At the HSE06 level, Cs1 N1 O3 in R32 shows a conduction-band effective mass of 1.45 m_0.
At the PBEsol level, K2ThSb2 in P-3m1 shows a conduction-band effective mass of 0.56 m_0.
According to HSE06+D3(BJ), Hf1 S3 Se3 Sn2 in P3m1 has a conduction-band effective mass of 0.45 m_0.
According to PBEsol, CaMgSi2N4 in I-4 has a conduction-band effective mass of 0.36 m_0.
At the rSCAN level, Cd3 S3 Te1 Zn1 in Pmm2 shows a conduction-band effective mass of 0.13 m_0.
According to r²SCAN, Al1 Cu1 Hg2 Te4 in Cm has a conduction-band effective mass of 0.05 m_0.
According to N12-SX, CsAsN2 in Fd-3m has a conduction-band effective mass of 0.22 m_0.
At the HLE17 level, Li3 Na1 Sr2 Te4 in Cm (remark: doubtful) shows a conduction-band effective mass of 0.81 m_0.
According to AK13, SrTlO6I in P312 has a conduction-band effective mass of 0.77 m_0.
According to optPBE-vdW, Al3 As1 P1 Sb1 in P3m1 has a conduction-band effective mass of 0.14 m_0.
According to PBEsol, As1 K2 P1 Zn2 in P-6m2 has a conduction-band effective mass of 0.08 m_0.
At the r²SCAN level, Sb2Te2Se in P21/m shows a conduction-band effective mass of 0.20 m_0.
According to BLYP+U, K2ZnGeO4 in I-4 has a conduction-band effective mass of 0.40 m_0.
At the HLE17 level, Au2 Ge1 Mn1 S4 in I-4 shows a conduction-band effective mass of 0.26 m_0.
According to r2SCAN+D3(BJ), ordered Ga1.5In0.5S3 in R3 has a conduction-band effective mass of 0.10 m_0.
At the r²SCAN level, Ca2Al2Se5 in Ima2 shows a conduction-band effective mass of 0.40 m_0.